Calculated properties

With DFT-r2SCAN, we obtain for LuZr2N3 [Immm] an incompressibility of 239 GPa.